DFT results

DFT (r2SCAN) gives the (100) surface plane of SnGeO$_{4}$ [#109] a surface formation energy of 1.1 J m⁻².